Crystal  Space group  Functional  Result
HfNbW2O8 (hafnium niobium tungsten oxide)  No. 47  PBEsol  ρ 9.162 g/cm3; average nearest-neighbor distance ⟨d$_{NN}$⟩ 2.004 Å; lattice constant a 2.861 Å; cell length b 6.915 Å; unit-cell parameter c 7.028 Å; average distance from Nb to its 6 nearest neighbors 2.068 Å
Na$_3$YIn$_2$S$_6$  C2/m  PBEsol  ρ 3.777 g/cm3; average nearest-neighbor distance ⟨d$_{NN}$⟩ 2.697 Å; lattice constant a 6.649 Å; cell length b 11.52 Å; unit-cell parameter c 7.013 Å; ∠(a, c) of the conventional cell 108.4 deg